Calculated properties

We ran DFT-r2SCAN on titanium-doped Si$_3$Ge (P-4m2) containing 7.5×10²⁰ cm⁻³ of substitutional Ti_Ge (6.25% of that sublattice) (ordered alloy, periodic dopants (q = 0, site sym. -42m), undoped r2SCAN cell) (remark: not checked against measurements) and found that its interatomic distance from Ti averaged over its first nearest neighbors (1NN) is 2.502 Å, its off-site displacement of the titanium atom is 0.00 Å and its mean nearest-neighbour distance at the substitution site in the pristine host is 2.396 Å.